Simulation summary

| compound | symmetry | functional | result |
|---|---|---|---|
| Li3Tl | No. 225 | DFT-r2SCAN | unscreened plasma energy of free electrons 6.74 eV; lowest plasmon 2.49 eV; width of clear window above plasmon 0.00 eV; plasmonic quality −ε1/ε2 at 633 nm 4.3; sunlight absorbed by an opaque piece 22 %; daylight through a 10 nm film 74 % |
| SrZn3In | No. 107 | DFT-r2SCAN | states at the Fermi level 0.43 per eV per atom |
| CeInSn2Br8 | No. 10 | r2SCAN+U | magnetisation 0.026 T |
| C7H8O2S | No. 14 | r2SCAN+rVV10 shifted to the HSE06 gap | onset of direct absorption at 1 per μm 5.21 eV; calculated onset above band gap 0.01 eV; onset of direct absorption at 10 per μm 5.23 eV; direct absorption at 589 nm 0.00 per μm; efficiency of an ideal solar cell 0.5 μm thick by direct absorption 0.0 % |
| Tb3Cu4Ge4 | No. 71 | DFT-r2SCAN | interband ε2 (0.5 eV) 35; interband ε2 (0.75 eV) 21; interband ε2 (1 eV) 14; interband ε2 (1.25 eV) 14; interband ε2 (1.5 eV) 17; interband ε2 (2 eV) 17 |
| Li5PaO5 | C2/m | r2SCAN shifted to the HSE06 gap | onset of direct absorption at 1 per μm 5.24 eV; calculated onset above band gap 0.25 eV; onset of direct absorption at 10 per μm 6.04 eV; direct absorption at 589 nm 0.00 per μm; efficiency of an ideal solar cell 0.5 μm thick by direct absorption 0.0 % |
| Mg2Ag9Zn | No. 123 | DFT-r2SCAN | interband ε2 (3 eV) 7.5; interband ε2 (5 eV) 3.3 |
| Y2ScPd9 | No. 123 | DFT-r2SCAN | colour CIELAB (L*) 78; colour CIELAB (a*) -2; colour CIELAB (b*) -8; colour CIELAB (C*) 8 |
| Ag5Al4 | No. 2 | DFT-r2SCAN | electrons per atom (filled shells, Ag 4d) 9.8; band centre from the Fermi level (filled shells, Ag 4d) -5.76 eV; electrons per atom (filled shells, Al 3p) 2.4; band centre from the Fermi level (filled shells, Al 3p) -4.23 eV |
| AgAu2O4 | No. 88 | DFT-r2SCAN | electron density of states mass 5.1 m_e; effective density of conduction states at 300 K 2.9e+20 per cm³; distance to the next conduction band of its spin 0.00 eV; distance to the conduction bottom of the other spin 1.09 eV; hole mass 2.1 m_e; hole density of states mass 3.9 m_e |
| LaZn3 | R-3m | DFT-r2SCAN | colour CIELAB (L*) 84; colour CIELAB (a*) -1; colour CIELAB (b*) -1; colour CIELAB (C*) 1 |
| SrCdAsH | No. 186 | DFT-r2SCAN | distance to the next valence band 0.00 eV |
| Ba3AlSe4Cl | No. 62 | r2SCAN+rVV10 | bulk modulus 39 GPa |
| Ni3PtSe8 | No. 166 | r2SCAN+rVV10 | bulk modulus 47 GPa |
| Mg3HfFe8 | No. 160 | DFT-r2SCAN | magnetic moment 1.5 μB/atom |
| Pb5Ti5O14 | No. 1 | DFT-HSE06 | calculated band gap 1.4 eV |
| NbVO4 | No. 12 | r2SCAN+U | bulk over shear modulus 2.86; longitudinal sound speed 7.62 km/s; transverse sound speed 3.72 km/s; mean sound speed 4.18 km/s; Debye temperature 532 K; minimum lattice thermal conductivity 1.5 W/(m K) |
| C15H16O5 | No. 2 | r2SCAN+rVV10 | electrons per atom (filled shells, C 2p) 2.7; band centre from the valence band top (filled shells, C 2p) -5.53 eV; electrons per atom (filled shells, H 1s) 0.7; band centre from the valence band top (filled shells, H 1s) -5.57 eV; electrons per atom (filled shells, O 2p) 4.4; band centre from the valence band top (filled shells, O 2p) -4.75 eV |
| Ba3CaAm2O9 | No. 164 | DFT-r2SCAN | electrons per atom (filled shells, O 2p) 4.9; band centre from the valence band top (filled shells, O 2p) -2.39 eV |
| BaLaON | R3m | DFT-r2SCAN | electron effective mass 0.66 m_e |
| BaPd2In2 | No. 12 | DFT-r2SCAN | permittivity at 633 nm (ε1) -8.8; permittivity at 633 nm (ε2) 13 |
| K6MnF8 | No. 225 | r2SCAN+U | site moments (Mn) 4.29 μB |
| LaOI | P4/nmm | r2SCAN+rVV10 shifted to the HSE06 gap | onset of direct absorption at 1 per μm 4.83 eV; calculated onset above band gap 0.24 eV; onset of direct absorption at 10 per μm 5.33 eV; direct absorption at 589 nm 0.00 per μm; efficiency of an ideal solar cell 0.5 μm thick by direct absorption 0.0 % |
| C5H16ClN2O4PPd | No. 2 | r2SCAN+rVV10 | field gradient Vzz (P) 3.54 ×10²¹ V/m²; field gradient's asymmetry (P) 0.64; field gradient Vzz (Cl) 14.9 ×10²¹ V/m²; field gradient's asymmetry (Cl) 0.35; quadrupole coupling size (Cl) 29.5 MHz; highest NQR line (Cl) 15.1 MHz |